First-principles data

Compound & Case & Theory & Remark & Nuclear quadrupole coupling constant C_Q of ¹⁷O [MHz] \\
\hline
a-InGaZnO4 cooled at a rate of 270 × 10¹² K/s & O atom (bonded to 1 In, 1 Ga and 1 Zn; 3.83 Å from the defect) at an O vacancy holding one H (charge -1; as H on metal; the missing O was bonded to 2 In, 1 Ga and 1 Zn; nearest metals Zn at 1.8 Å, In at 1.8 Å, Ga at 1.9 Å, In at 2.7 Å and Ga at 3.3 Å) & HSE06 on r²SCAN geometries & such values missed their lab check; a learned potential made the glass; it may ionize in a larger cell; metals trap two of the electrons, and in HSE06 such forms are almost never as stable as charge +1; includes a lasting rearrangement of the glass & -3.50 \\